An O atom (bonded to 1 In and 3 Zn at 1.89 to 2.14 Å) in amorphous indium-zinc oxide (2:1 In:Zn) (defect-free, melt-quenched sample 6) was studied in r2SCAN with semicore states (remark: such values missed their lab check; a learned potential made the glass), where its ¹⁷O quadrupole coupling constant (C_Q) equals 2.09 MHz.